{"formula": "MoTaO4", "case": "nanosheet, biaxially strained in plane by -0.75%", "xc": "DFT (PBEsol)", "average nearest-neighbour interatomic distance [Å]": 2.030, "thickness between the outermost atoms [Å]": 2.395, "distance from oxygen to the closest atom in its first coordination shell [Å]": 2.028, "longest O–X distance (X = first-shell neighbor) [Å]": 2.057}
{"formula": "NbSSe", "case": "nanosheet, biaxially strained in plane by +1%", "xc": "DFT (PBE)", "average nearest-neighbour interatomic distance [Å]": 2.533, "thickness between the outermost atoms [Å]": 3.211, "distance from niobium to the closest atom in its first coordination shell [Å]": 2.484, "longest Nb–X distance (X = first-shell neighbor) [Å]": 2.631}
{"formula": "Zr4SSe7", "case": "sheet, +3% biaxial strain in its plane", "xc": "DFT (PBE)", "average nearest-neighbour interatomic distance [Å]": 2.690, "thickness between the outermost atoms [Å]": 3.109, "distance from sulfur to the closest atom in its first coordination shell [Å]": 2.587, "longest S–X distance (X = first-shell neighbor) [Å]": 2.594}
{"formula": "RuZrN2", "sg": "R-3m", "case": "+2% (0001) biaxial strain, out-of-plane dimension fixed", "xc": "DFT (PBE)", "average nearest-neighbour interatomic distance [Å]": 2.233, "distance from nitrogen to the closest atom in its first coordination shell [Å]": 2.212, "longest N–X distance (X = first-shell neighbor) [Å]": 2.297}